DFT results

Formula & Case & Method & Remark & Result \\
\hline
polar Pca2₁ ZrO$_{2}$ with anion-site C at 3.12% and charge-compensating O vacancies at 3.12% of the O sites & fully relaxed Zr$_{32}$C$_{2}$O$_{60}$ supercell & DFT (PBEsol) & not checked against measurements & calculated bandgap (counting any defect levels) 2.2 eV \\
bilayer of GaSe-type Ga2SSe (S-Ga-Ga-Se from the bottom) on GaS in AbbA BccB stacking & site letters run upward, cations lowercase and anions uppercase, layers constrained to equal in-plane lattice constants & HSE06 on r²SCAN+rVV10 geometries & not checked against measurements & calculated bandgap 2.8 eV \\